Simulation summary

With r²SCAN + spin-orbit coupling, we obtain for Al2Te5 in No. 87 (remark: The undoped crystal's own electrons and holes change the coefficient by 10 μV/K or more up to 10¹⁸ per cm³ at 900 K, and the second set's often at heavier doping and lower temperature too. Those values hang on the gap, and on giving electrons and holes the same relaxation time. r2SCAN usually makes a gap too narrow. HSE06 gives these bands a gap of 1.58 eV) an intrinsic a-axis thermopower at 900 K of 50 μV/K and an intrinsic Seebeck coefficient along the c axis at 900 K of -401 μV/K.